Simulation summary

According to optB88-vdW//rev-vdW-DF2, the reaction Ir(acac)3(g) + 69/2 O3(g) → Ir(s) + 15 CO2(g) + 69/2 O2(g) + 21/2 H2O(g) (acac: acetylacetonate) (remark: this method missed its lab check, putting depositions too far uphill) has an electronic reaction energy of -117.93 eV, a reaction free energy with each gas at 1 bar (200 °C) of -134.55 eV, a reaction free energy with each gas at 1 bar (300 °C) of -138.09 eV and a reaction free energy with each gas at 1 bar (400 °C) of -141.55 eV.